First-principles data

We ran optB86b-vdW on Hf2TiSe3S3 (P1, no. 1) (remark: doubtful: it includes the strain energy of another functional's geometry) and found that its energy relative to the composition-weighted average of Hf2TiSe6 and Hf2TiS6 in their R-3 forms is 1.366 meV atom⁻¹.